Simulation summary

## PtNiCoV (Pmmm)
r²SCAN results
states at the Fermi level: 0.72 per eV per atom

## Pt2Pd7Fe2 (P-1)
r²SCAN results
magnetisation: 0.71 T
spin polarisation at Fermi level: -54 %